Simulation summary

Task: estimate the Stillinger-Weber (force field) result for cubic CdS (F-43m) (under uniaxial strain of -2% in the [110] direction).
Answer: energy relative to the unstrained cell 3.342 meV/atom and uniaxial stress, positive in tension -2.170 GPa

Q: What does r2SCAN meta-GGA give for AgSeO3 (P2_1/m) ((001)-plane biaxial strain: +1.5%)?
A: The energy relative to the unstrained cell is 2.257 meV/atom and the mean in-plane stress, positive in tension is 1.881 GPa.

Task: estimate the MACE-MPA-0+D3(BJ) (machine-learned potential) result for α-V2O5 ((100)-plane biaxial strain: +1.5%).
Answer: energy relative to the unstrained cell 1.897 meV/atom and mean in-plane stress, positive in tension 1.466 GPa

Task: estimate the r2SCAN meta-GGA result for Ga2InYN4 (I-4) ((001)-plane biaxial strain: -1.2%).
Answer: energy relative to the unstrained cell 1.619 meV/atom and mean in-plane stress, positive in tension -1.594 GPa

Task: estimate the r2SCAN+D4 result for Li2O (Fm-3m) ([001] axis strained by +4.5%, remaining dimensions unchanged).
Answer: energy relative to the unstrained cell 10.62 meV/atom and uniaxial stress, positive in tension 9.385 GPa

Task: estimate the DFT (PBEsol) result for HgSe (P3_221) (under uniaxial strain of -1.5% in the [1-100] direction).
Answer: energy relative to the unstrained cell 0.555 meV/atom and uniaxial stress, positive in tension -0.474 GPa

Task: estimate the PET-OMat-S (machine-learned potential) result for B5P3AsSb (R3m) (strained +5.4% in shear between [1-100] and [0001]).
Answer: energy relative to the unstrained cell 12.84 meV/atom and shear stress 5.413 GPa

Task: estimate the r2SCAN meta-GGA result for Ga4Al3P3Sb4 (R3m) (+4.5% shear strain between [0001] and [1-100]).
Answer: energy relative to the unstrained cell 5.659 meV/atom and shear stress 1.620 GPa

Q: What does r2SCAN meta-GGA give for AlAs (P4_2/mnm) ([110] axis strained by -3.6%, remaining dimensions unchanged)?
A: The energy relative to the unstrained cell is 10.19 meV/atom and the uniaxial stress, positive in tension is -3.797 GPa.

Task: estimate the PET-OMat-S (machine-learned potential) result for AuCuTlRbI4 (C2) (under uniaxial strain of +1% in the [100] direction).
Answer: energy relative to the unstrained cell 0.160 meV/atom and uniaxial stress, positive in tension 0.115 GPa

Q: What does r2SCAN+D4 give for Ga5PAsSb3 (R3m) (under uniaxial strain of +1.5% in the [11-20] direction)?
A: The energy relative to the unstrained cell is 1.471 meV/atom and the uniaxial stress, positive in tension is 1.295 GPa.

Task: estimate the PBEsol+D3(BJ) result for CsPSSe2 (Immm) (under uniaxial strain of +1.6% in the [100] direction) (remark: doubtful: it relaxed to a cell whose proportions differ from the given one's by over 8%).
Answer: energy relative to the unstrained cell 0.881 meV/atom and uniaxial stress, positive in tension 0.737 GPa